Calculated properties

Formula & Case & Theory & d_min(N–Ru), adsorbate N to surface Ru [Å] & N-N bond length of the adsorbed species [Å] \\
\hline
N2 on CH2CHCH2/Ru(0001) at a precoverage of 2.9 CH2CHCH2/nm² & A = 1.02 nm² & rev-vdW-DF2 & 1.94 & 1.13 \\